Calculated properties

We ran AM05 on Li2AlGaSeTe3 (space group P1) and found that its hole eff. mass (directional harmonic avg.) is 0.421 m₀ and its energy relative to the composition-weighted average of Li<sub>2</sub>Al<sub>2</sub>SeTe<sub>3</sub> and Li<sub>2</sub>Ga<sub>2</sub>SeTe<sub>3</sub> in their C2 forms is 0.607 meV/atom. We ran EV93 on Cd<sub>2</sub>ZnTe<sub>3</sub> (space group #36) and found that its hole eff. mass (directional harmonic avg.) is 0.285 m₀. We ran PBEsol on BiAlPt2Hf2 (space group I-42d, no. 122) and found that its hole eff. mass (directional harmonic avg.) is 0.530 m₀. When Nb<sub>5</sub>TaSe<sub>24</sub>I<sub>2</sub> (space group #66) is calculated with r²SCAN, the hole eff. mass (directional harmonic avg.) is 0.861 m₀, the Voigt–Reuss–Hill shear modulus is 6.39 GPa, the Young's modulus (Voigt–Reuss–Hill average) is 17.20 GPa, the highest phonon frequency at q = 0 for the cell used in the calculation is 321.8 cm^-1, the Poisson's ratio (Voigt–Reuss–Hill average) is 0.346 and the aggregate compressional wave velocity V<sub>P</sub> is 2.310 km s⁻¹. We ran GLLB-SC on AsPN<sub>2</sub>F<sub>4</sub> (space group #8) (remark: doubtful) and found that its hole eff. mass (directional harmonic avg.) is 4.043 m₀. When AlLuO<sub>3</sub> (space group #221) is calculated with HSE06, the hole eff. mass (directional harmonic avg.) is 0.724 m₀. When NbYN<sub>2</sub>O (space group #26) is calculated with HISS (remark: doubtful), the hole eff. mass (directional harmonic avg.) is 0.881 m₀. When ScLiI<sub>4</sub> (space group #12) is calculated with sX-LDA (remark: doubtful), the hole eff. mass (directional harmonic avg.) is 0.962 m₀. When CdAg<sub>2</sub>SiS<sub>3</sub>Te (space group #8) is calculated with optB88-vdW (remark: doubtful), the hole eff. mass (directional harmonic avg.) is 0.813 m₀. When YGe<sub>2</sub>NbO<sub>6</sub> (space group #38) is calculated with PBEsol, the hole eff. mass (directional harmonic avg.) is 0.953 m₀. We ran MS-PBEl on Al<sub>4</sub>P<sub>2</sub>BiAs (space group #82) and found that its hole eff. mass (directional harmonic avg.) is 0.281 m₀ and its energy relative to the composition-weighted average of Al<sub>2</sub>PBi and Al<sub>2</sub>PAs in their I-42d forms is 24.58 meV/atom. We ran BEEF-vdW on GaYI<sub>2</sub>Cl<sub>2</sub> (space group #2) (remark: doubtful) and found that its hole eff. mass (directional harmonic avg.) is 0.925 m₀.